Calculated properties

Compound	Space group	Case	Functional	Remark	Result
amorphous InGaZnO4 quenched at 270 K/ps	-	Zn atom (bonded to 5 O; to 4 O without the defect; 3.47 Å from the defect) at an O vacancy holding one H (charge -1; as H on metal; the missing O was bonded to 2 In and 2 Zn; nearest metals Zn at 1.9 Å, In at 2.0 Å, In at 2.5 Å, Zn at 2.8 Å and In at 3.5 Å)	DFT-r2SCAN	such values missed their lab check; a learned potential made the glass; metals trap two of the electrons, and in HSE06 such forms are almost never as stable as charge +1; includes a lasting rearrangement of the glass	quadrupole coupling C_Q of ⁶⁷Zn 22.3 MHz; field-gradient asymmetry η 0.47
NbReSi	Ima2	r2SCAN structure, axes c < a < b	LAK	-	ballistic conductance per area (across the (001) plane) 0.152 ×10¹⁵ S/m²; ballistic conductance per area (across the (100) plane) 0.185 ×10¹⁵ S/m²; ballistic conductance per area (across the (010) plane) 0.184 ×10¹⁵ S/m²; ballistic conductance per area (across the (110) plane) 0.188 ×10¹⁵ S/m²; ballistic conductance per area (across the (101) plane) 0.185 ×10¹⁵ S/m²; ballistic conductance per area (across the (011) plane) 0.167 ×10¹⁵ S/m²
gas-phase reaction Al(C2H5)F2 → AlHF2 + C2H4	-	-	transition-state theory on ωB97M(2)//PBE0-D3(BJ) with Lindemann falloff	the same calculation in ωB97M-V missed its lab check on main-group rates	log10 of the rate constant in s⁻¹ (300 °C, in 100 Pa of N2) -3.5
SiO2/Si0.5Ge0.5(001) strained to Si	-	Si atom (bonded to 1 O at 1.63 Å, 1 Si at 2.32 Å and 1 Ge at 2.37 Å; 0.0 Å from the defect's centre; 0.7 Å into the Si0.5Ge0.5 from the interface) at a Si dangling bond (backed by one Ge, one O and one Si) (charge 0; spin moment 1 μB; 0.7 Å into the Si0.5Ge0.5 from the interface) in a stack	DFT-HSE06	one small model of the interface; the alloy is an ordered stand-in	intrinsic-atomic-orbital (IAO) charge of Si (ground state) 0.57 e
gas-phase reaction SnMe4 + H2S → SnMe3(SH) + CH4	-	-	CCSD(T)//PBE0-D3(BJ)	not checked against measurements; the barrier from the reactants' complex may be much higher	activation enthalpy at 298 K (one step, from separated reactants) 156.4 kJ/mol
amorphous Ga2O3	-	Ga atom (bonded to 5 O; 2.51 Å from the defect) at interstitial H (charge -1; as a hydroxyl; nearest metals Ga at 2.5 Å, Ga at 2.5 Å, Ga at 2.8 Å, Ga at 3.0 Å and Ga at 3.0 Å)	DFT-r2SCAN	not checked against measurements; a learned potential made the glass; metals trap two of the electrons, and in HSE06 such forms are almost never as stable as charge +1; includes a lasting rearrangement of the glass; without the cell's charged background, about 0.2 eV higher per unit of positive charge; with the core hole its sign may differ	initial-state Ga 1s binding-energy shift (relative to its element's mean in the defect-free film) -0.27 eV; initial-state Ga 1s binding-energy shift (relative to the same atom without the defect) -0.19 eV
Ta(NMe2)5 adsorbed on amorphous HfO2 with 6.7 OH per nm²	-	adsorbed as the whole molecule, 0.84 per square nanometre	RPBE-D3//r²SCAN+rVV10	not checked against measurements; one small patch, and a learned potential made the glass; a bond of the surface opens	adsorption energy (negative if bound) -1.43 eV
V_O–N complex near the a-Al2O3/a-InGaZnO4 interface	-	distance from interface 2 into the amorphous InGaZnO4: 2.5 Å	DFT-HSE06	one site in one model; this method missed its lab check	isotropic N-14 hyperfine coupling of the atom with the most spin (charge state +3) 18.0 MHz
amorphous SiO2 with 4.1 OH per nm²	-	band of the O-H stretch of hydrogen-bonded OH bonded to Si (the lower in wavenumber of 2 such; one mode per cell) at the reacting site after the step O-H* + SiH3(NiPr2) → O-SiH3* + HNiPr2, 1.5 nm² cell	rev-vdW-DF2	one small patch, and a learned potential made the glass; the product may have lower forms	mean length of the stretching bonds 0.992 Å
non-crystalline In–Ga–Zn oxide with [In]:[Ga]:[Zn] = 1:3:2	-	O atom (neighbours Ga at 1.82 Å (which has 4 O), Zn at 1.94 Å (4 O), Ga at 1.97 Å (4 O); 2.6 Å from the defect) at interstitial H (charge -1; as H on metal; nearest metals Ga at 1.6 Å, Zn at 1.8 Å, Ga at 3.0 Å, Ga at 3.3 Å and Zn at 3.4 Å)	LAK ΔSCF on r²SCAN geometries	not checked against measurements; a learned potential made the glass; usually not the lowest form at this charge; without the cell's charged background, about 0.2 eV higher per unit of positive charge	core-level O 1s binding-energy shift (relative to its element's mean in the defect-free film) -0.16 eV
Al	Fm-3m	substitutional Cr (CrAl)	PBEsol + defect scattering theory	it's magnetic in only some functionals	residual resistivity in the dilute limit 5.59 μΩ cm per at.%
Li2AgSn	F-43m	r2SCAN structure	PBEsol + Boltzmann transport with a constant relaxation time	the same calculation in r2SCAN missed its lab check on Hall coefficients for a constant mean free path	ordinary weak-field Hall coefficient at 295 K (negative if electron-like) 2.16 ×10⁻¹⁰ m³/C
amorphous In-Zn oxide (In:Zn = 2:1)	-	Zn atom (neighbours O at 1.92, 2.05, 2.08, 2.10 and 2.11 Å; nearest metal Zn at 2.97 Å), defect-free, quenched sample 1	r²SCAN ΔSCF	not checked against measurements; a learned potential made the glass	core-level Zn 2p binding-energy shift (relative to its element's mean in the defect-free film) -0.55 eV
non-crystalline In2O3	-	O atom (bonded to 4 In at 2.17 to 2.23 Å), defect-free, melt-quenched sample 2	DFT-r2SCAN	such values missed their lab check; a learned potential made the glass	quadrupole coupling C_Q of ¹⁷O 2.64 MHz; field-gradient asymmetry η 0.46
an O vacancy near the interface of SiO2 on Si3N4	-	5.2 Å into the amorphous SiO2 from interface 2, at a site bonded to 2 Si	DFT-HSE06	one site in one model; shallow levels aren't counted	stable charge with the Fermi level at the VBM of amorphous Si3N4 2 e; stable charge with the Fermi level at the CBM of amorphous Si3N4 0.00 e
SiO2 on the polar faces of 4H-SiC	-	Si atom (bonded to 4 O at 1.61 to 1.65 Å; 1.5 Å into the amorphous SiO2 from the interface at the C face (000-1) of 4H-SiC) in a stack	r²SCAN ΔSCF on HSE06 geometries	atoms' shifts narrowly missed their lab check; one small model of the interface; the frozen core made Si's shifts 12% too large in test molecules; includes this model's interface dipole	core-level Si 2p binding-energy shift (relative to the mean line inside the 4H-SiC) 2.31 eV